We ran DFT (PBEsol) on Zr2SnGeO8 (space group #121) and found that its formation energy from the elements is -2.62 eV per atom.
We ran DFT (r2SCAN) on HfZrTa4Nb6N12 (space group #8) and found that its cell volume per atom is 10.8 A^3/atom.
We ran HSE06@PBE on a Mg2SnSiN4(100) slab (space group #82) (t_film = 4.7 Å) and found that its calculated bandgap energy is 1.68 eV.
We ran DFT (PBEsol) on a FeB-type YNi(010) slab (t_film = 6.1 Å) and found that its vacuum work function is 3.55 eV.
When Ba2OI2 (space group #72) is calculated with DFT (r2SCAN), the calculated bandgap energy is 3.55 eV.
When WMo2Si6 (space group #21) is calculated with PET-MAD-S 1.6 (machine-learned potential), the cell volume per atom is 13.3 A^3/atom.
We ran DFT (PBEsol) on NbMo2 (space group #69) and found that its compression modulus is 247 GPa.
We ran r2SCAN+D3(BJ) on an arsenic-for-tellurium substitution (site 2 of 4) in In3Ga3Se2Te4 (space group #8) (1/12 substitution) and found that its a is 17.79 Å, its unit-cell parameter b is 4.096 Å, its c-axis lattice parameter is 10.60 Å, its mean distance between the dopant and its 3 nearest neighbours is 2.543 Å and its ΔV/V (per-atom volumes) is -2.585 %.